Simulation summary

A surface N atom (bonded to 3 Si, and to C of the adsorbate; 1.4 Å below the adsorbate-free surface's top heavy atom) beside intact adsorbed MeCHO on amorphous Si3N4 slab terminated by NH2 (4.3 nm⁻²) and NH (4.3 nm⁻²) (coverage 0.86 per nm²) was studied in r2SCAN ΔSCF on r2SCAN+rVV10 geometries (remark: its lab check passed, but had no case like this; one small patch, and a learned potential made the glass; the surface is metastable, as it has a lower form; at best metastable, as a reacted form is lower), where its core-level N 1s binding energy (from the vacuum level of the adsorbate-free surface, calibrated to one measured line) equals 402.62 eV, its core-level N 1s binding-energy shift (relative to the substrate's own line) equals 1.60 eV, its initial-state part of the N 1s shift (relative to the substrate's own line) equals 1.75 eV and its final-state (screening) part of the N 1s shift (relative to the substrate's own line) equals -0.15 eV.

Within scalar-relativistic r2SCAN, a pair of neutral Cu and Pb atoms in vacuum (lowest electronic state found, classical scattering by the repulsive part of the potential, Pb striking Cu at rest, by laboratory energy) (remark: not checked against measurements) is found to have a nuclear stopping cross section (at 426 eV) of 721 eV Å², a nuclear stopping cross section (at 1278 eV) of 1410 eV Å², a nuclear stopping cross section (at 4261 eV) of 2640 eV Å² and a nuclear stopping cross section (at 12782 eV) of 4400 eV Å².

An In atom (bonded to 5 O; 2.97 Å from the defect) at interstitial H (charge +1; as a hydroxyl; nearest metals Zn at 2.4 Å, Zn at 2.5 Å, In at 2.6 Å, Ga at 2.9 Å and In at 3.0 Å) in amorphous InGaZnO4 (cooled at 3 K/ps) was studied in r2SCAN (remark: not checked against measurements; a learned potential made the glass; includes a lasting rearrangement of the glass; without the cell's charged background, about 0.2 eV higher per unit of positive charge; with the core hole its sign may differ), where its initial-state In 1s binding-energy shift (relative to its element's mean in the defect-free film) equals 0.09 eV and its initial-state In 1s binding-energy shift (relative to the same atom without the defect) equals 0.23 eV.

A Si atom (bonded to H and 3 C) of intact adsorbed SiHMe3 on OH-terminated m-HfO2(-111) (terminal OH: 2.3 nm⁻², bridging OH: 2.3 nm⁻²) (coverage 0.76 per nm²) was studied in PBEsol ΔSCF on r2SCAN+rVV10 geometries (remark: its lab check passed, but had no case like this), where its core-level Si 2p3/2 binding energy (from the vacuum level of the adsorbate-free surface, calibrated to one measured line) equals 105.72 eV.

Within RPBE//rev-vdW-DF2, Al(Me-amd)Cl2* → Al(Me-amd)Cl* + Cl* on the Al/Co-terminated CoAl(110) surface (Me-amd: N,N'-dimethylacetamidinate) (remark: close to its periodic image, so may depend on the cell's size) is found to have an activation barrier from the adsorbed reactant of 0.24 eV and an energy of the transition state relative to the gas-phase reactant of 0.27 eV.

Within transition-state theory on r2SCAN+rVV10, the reaction O-H* + Hf(NMe2)4 → O-Hf(NMe2)3* + HNMe2 (first ligand exchange) on GaN(0001), with OH on three in four of the top Ga atoms and H2O on the rest (1.05 nm² cell) (remark: this method missed its lab check on barriers; a barrierless path may exist; a lower path may exist; the polar slab has an unscreened field) is found to have a log10 of the rate constant of crossing the barrier in s⁻¹ (from the adsorbed state, 100 °C) of 8.8, a log10 of the rate constant of crossing the barrier in s⁻¹ (from the adsorbed state, 200 °C) of 9.6, a log10 of the rate constant of crossing the barrier in s⁻¹ (from the adsorbed state, 300 °C) of 10.2 and a log10 of the rate constant of crossing the barrier in s⁻¹ (from the adsorbed state, 400 °C) of 10.6.

Within r2SCAN, Sn-doped monoclinic ZrO2 (P21/c) with 6.25% of cation sites substituted (stress-free, one quasi-random Zr30Sn2O64 cell) (remark: not checked against measurements) is found to have an energy relative to the polar Pca21 phase of -45.8 meV per formula unit.

CH3NCH2 on the Ni/Si-terminated NiSi(010) surface (b < a < c setting) was studied in rev-vdW-DF2, where its shortest bond from adsorbate C to surface Si equals 1.93 Å, its shortest bond from adsorbate N to surface Si equals 1.80 Å, its shortest bond from adsorbate N to surface Ni equals 2.20 Å, its longest C-H bond length within the adsorbate equals 1.11 Å and its C-N bond length within the adsorbate equals 1.47 Å.

Within transition-state theory on r2SCAN+rVV10, the reaction Si-O + HF → Si-F + H-O of one molecule with one Si-O bond in PSG with a 1:8 P:Si atomic ratio (modeled as Si32P4O74) (at one 1.6 Å bond picked as typical, with the attacked Si bonded to 4 O, and the leaving O to 2 Si at an angle of 156° to the bond) (remark: not checked against measurements; the glass is a bond-switching model; may be several orders of magnitude too high; no tunnelling or back reaction) is found to have a log10 of the rate constant in s⁻¹ (once the molecule is beside the bond, 25 °C) of -16.7 and a log10 of the rate per bond in s⁻¹ (in equilibrium with the gas at 1 bar, 25 °C) of -16.7.

Within optB86b-vdW on r2SCAN geometries, Al diffusing by the vacancy mechanism in cubic Ta in Im-3m, No. 229 (on Ta's site, paired with a vacancy of Ta) (remark: the same calculation in r2SCAN missed its lab check on differences between solutes) is found to have an activation energy of diffusion with equilibrium vacancies of 3.66 eV and an activation energy of diffusion at a fixed vacancy concentration of 0.48 eV.

Within r2SCAN, amorphous indium gallium tin oxide (In:Ga:Sn = 4:1:1 in atomic ratio) with interstitial hydrogen (charge +1, as a hydroxyl whose O is bonded to In at 2.17 Å, In at 2.19 Å, In at 2.45 Å, with the next O 1.46 Å from H) (remark: a learned potential made the glass; this method's wavenumbers just missed their lab check) is found to have a harmonic O-H stretch wavenumber of 2533 cm-1, a O-H bond length of 1.025 Å and a Bader charge of H of 0.62 e.

Interstitial Cu in γ-InSe in R3m was studied in HSE06 (remark: a lower state may be missing; this method missed its lab check), where its highest stable charge equals 1 e and its lowest stable charge equals 0.00 e.

Within r2SCAN, Σ3 [1-10] asymmetric tilt grain boundary with (55-4)/(-1-18) boundary planes in fcc Al is found to have a radius of the largest interstitial hole, to the nearest nucleus of 2.13 Å.

Within ωB97M-V/SMD//B3LYP-D4, the aqueous cleavage of the Ga-As bond of Ga(OH)2(H2O)-AsH2 (a cluster model of GaAs) by acid hydrolysis with H3O⁺ (no further explicit waters, etchant at 1 mol/L, hydrolysis) (remark: this method missed its lab check; the metal has fewer neighbors than in many solids, so may react far more easily than its film; the metal may hold too few waters; with so few waters the separated reactants lie too high, so the etchant seems too reactive; ωB97M-V's barriers on metals are below measured ones) is found to have a Gibbs energy barrier at 25 °C (largest rise from the reactants or any minimum reached first) of 79.1 kJ/mol and a log10 of the Eyring rate per bond in s⁻¹ (25 °C, 1 mol/L of etchant) of -1.1.

La-doped tetragonal (P42/nmc) HfO2 with La on 6.25% of cation sites and compensating vacancies on 1.56% of O sites (clamped to the polar phase's (001) plane at -2% biaxial strain, in its own lowest orientation, one quasi-random Hf30La2O63 cell) was studied in LDA (remark: the same calculation in r2SCAN+rVV10 missed its lab check; the tetragonal cell is distorted, and is tetragonal only on average), where its mean static permittivity (at fixed strain) equals 30.7, its static permittivity normal to the film (at fixed strain, with its fourfold axis along the film's normal) equals 23.6, its lowest principal static permittivity (at fixed strain) equals 23.5, its middle principal static permittivity (at fixed strain) equals 27.5 and its highest principal static permittivity (at fixed strain) equals 40.9.

SiMe3Cl adsorbed on fluorinated rutile TiO2(110), with 5.2 terminal F and 5.2 bridging F per nm² (coverage 0.87 per nm², intact) was studied in r2SCAN+rVV10 (remark: the surface is metastable, as it has a lower form), where its shortest nonbonded distance from adsorbate Cl to surface Ti equals 4.07 Å.

Within LAK on r2SCAN geometries, a Zn atom (bonded to 5 O; to 4 O without the defect; 3.12 Å from the defect) at an O vacancy holding one H (charge -1; as H on metal; the missing O was bonded to 3 In and 1 Zn; nearest metals In at 1.7 Å, In at 2.3 Å, In at 2.5 Å, In at 2.5 Å and Zn at 3.5 Å) in amorphous ternary oxide containing indium and zinc in a mole ratio of 1 to 1 (remark: such values missed their lab check; a learned potential made the glass; it may ionize in a larger cell; metals trap two of the electrons, and in HSE06 such forms are almost never as stable as charge +1) is found to have a quadrupole coupling C_Q of ⁶⁷Zn of -18.8 MHz.

Within rev-vdW-DF2 with HSE06 band edges, Cl substituting for N in orthorhombic Ta3N5 (on the 8f site with 3 Ta neighbours at a mean 2.01 Å, with the pure elements as reservoirs) (remark: not converged with the cell's size; not checked against measurements) is found to have a formation energy with Fermi level in mid gap of -0.29 eV and a most stable charge with Fermi level in mid gap of 2 e.

Within r2SCAN+rVV10, acetone adsorbed on bare Ge(100), with buckled dimers (p(2×2)) (coverage 0.78 per nm², intact) (remark: this method missed its lab check) is found to have an adsorption energy (negative if bound) of -1.06 eV.

An In atom (neighbours O at 2.06, 2.06, 2.14, 2.15 and 2.18 Å; nearest metal Zn at 3.18 Å; 2.43 Å from the defect) at interstitial H (charge +1; as a hydroxyl; nearest metals Zn at 2.3 Å, In at 2.4 Å, In at 2.5 Å, Zn at 2.6 Å and In at 3.0 Å) in In-Ga-Zn oxide (amorphous, 5:1:6 metal atomic ratio) was studied in r2SCAN (remark: not checked against measurements; a learned potential made the glass; without the cell's charged background, about 0.2 eV higher per unit of positive charge; with the core hole its sign may differ), where its initial-state In 1s binding-energy shift (relative to its element's mean in the defect-free film) equals 0.08 eV and its initial-state In 1s binding-energy shift (relative to the same atom without the defect) equals 0.43 eV.

polar orthorhombic (Pca21) ZrO2 with Mn on 6.25% of the cation sites and compensating vacancies on 3.12% of the O sites (stress-free, one quasi-random Zr30Mn2O62 cell, single domain, axis 1 the long one and 3 along the polarization as counted from fluorite) was studied in LDA (remark: not checked against measurements), where its elastic constant C11 equals 357 GPa, its elastic constant C22 equals 360 GPa, its elastic constant C33 equals 362 GPa, its elastic constant C23 equals 129 GPa, its elastic constant C13 equals 121 GPa and its elastic constant C12 equals 149 GPa.

wurtzite ZnO with Mg on 25% of the cation sites (stress-free, one quasi-random Zn36Mg12O48 cell) was studied in LDA (remark: not checked against measurements), where its longitudinal sound speed along c at open circuit equals 6.80 km/s.

Within PBEsol, calcium-doped HfO2 in the polar Pca2_1 phase, Ca on 3.12% of cation sites with compensating V_O on 1.56% of O sites ((001) film at +3% biaxial strain, one quasi-random Hf31CaO63 cell, single domain, axis 1 the long one and 3 along the polarization as counted from fluorite) (remark: not checked against measurements) is found to have a piezoelectric constant d33,f of a clamped film (along its normal) of -9.06 pm/V.

the Mo_Ru defect 4.6 Å below the Ru(10-10) surface was studied in rev-vdW-DF2 (remark: this method missed its lab check on pure metals), where its substitution energy (Mo taken from solid Mo, Ru returned to solid Ru) equals -0.27 eV.